Calculated properties

r²SCAN predicts that WZrGe2 (P-6m2) has an electrical resistivity at 300 K of 28.7 uOhm cm.
r²SCAN predicts that Sc2WC2 (C2/c) has an electrical resistivity at 300 K of 33.8 uOhm cm.
GGA-PBEsol predicts that LaPtGa3 (I4mm) has an electrical resistivity at 300 K of 28.4 uOhm cm.
GGA-PBEsol predicts that Ta2HfB6 (P6/mmm) has an electrical resistivity at 300 K of 7.5 uOhm cm.
r²SCAN predicts that Mo5W (P4/mmm) has an electrical resistivity at 300 K of 6.2 uOhm cm.
r²SCAN gives NbAu2 (P6/mmm) (remark: doubtful) an electrical resistivity at 300 K of 20.4 uOhm cm.
r²SCAN gives HfZr5N6 (P4/mmm) (remark: doubtful: differences from other cells or methods may come from unequal k-meshes, smearings or other settings) an electrical resistivity at 300 K of 17.3 uOhm cm.
GGA-PBEsol predicts that YV2Al4 (I4/mmm) (on the lattice of YNb2Al4) has an electrical resistivity at 300 K of 41.4 uOhm cm.
r²SCAN predicts that body-centered cubic Ta (+1.2% uniaxial strain along [111]) has an electrical resistivity at 300 K of 14.8 uOhm cm. In experiments on unstrained Ta (bcc, Im-3m), the resistivity is 12.4 μΩ cm (291 K).
GGA-PBEsol predicts that NiCo2SiGe (P-6m2) (at 3 GPa) has an electrical resistivity at 300 K of 14.3 uOhm cm.
r²SCAN predicts that Ta2Ru3Al (Cmmm) has an electrical resistivity at 300 K of 77.0 uOhm cm.
r²SCAN predicts that La2PTe (P4/mmm) (on the lattice of La2AsTe) has an electrical resistivity at 300 K of 26.6 uOhm cm.
r²SCAN gives BaCuSi2 (R-3m) an electrical resistivity at 300 K of 35.5 uOhm cm.
r²SCAN gives OsB (I41md) an electrical resistivity at 300 K of 23.1 uOhm cm.
GGA-PBEsol gives HfZr4 (I4/m) an electrical resistivity at 300 K of 38.9 uOhm cm.
r²SCAN predicts that Pd3MgCu2 (P-3m1) has an electrical resistivity at 300 K of 3.4 uOhm cm.
GGA-PBEsol gives ScAu5 (P-62m) an electrical resistivity at 300 K of 19.2 uOhm cm.
GGA-PBEsol predicts that TaMo2 (Cmcm) (on the lattice of WMo2) has an electrical resistivity at 300 K of 4.6 uOhm cm.
r²SCAN predicts that ScYPtGa (Amm2) has an electrical resistivity at 300 K of 79.5 uOhm cm.
GGA-PBEsol gives TaZn2 (I4/mmm) an electrical resistivity at 300 K of 9.9 uOhm cm.
GGA-PBEsol gives YCuP (P-6m2) an electrical resistivity at 300 K of 28.0 uOhm cm.
r²SCAN predicts that CaNiCuSi2 (I-4m2) has an electrical resistivity at 300 K of 12.9 uOhm cm.
GGA-PBEsol gives Ta2VGeSi5 (C2) an electrical resistivity at 300 K of 39.6 uOhm cm.
r²SCAN predicts that LaCuGa6 (P4/mmm) has an electrical resistivity at 300 K of 18.5 uOhm cm.